| Formula | Symmetry | Case | Functional | Remark | Harmonic mean of the directional hole effective masses [m_e] |
|---|---|---|---|---|---|
| ordered BTa0.5Nb0.5O4 | I-4m2 | superlattice with 1/1 periodicity | DFT (PBEsol) | - | 1.827 |
| B1 SrSe | - | - | r2SCAN+D3(BJ) | - | 0.468 |
| Al2YLaO6 | R32 | superlattice with 1/1 periodicity | BLYP | doubtful | 1.032 |
| ordered Si0.5Ge0.5S2 | Pbcm | superlattice with 2/2 periodicity | PBE+D3(BJ) | - | 1.591 |
| SnCsBrCl2 | P4/mmm | - | DFT (PBEsol) | doubtful: the gap is so narrow that the bands may be inverted | 0.041 |
| calcite-type ZnCO3 | - | - | DFT (PBEsol) | - | 1.653 |
| SbAsSSeI2 | Pm | superlattice with 1/1 periodicity | optB88-vdW | - | 1.018 |
| AlGaInAs3 | Pm | superlattice with 1/1 periodicity | DFT (PBEsol) | - | 0.078 |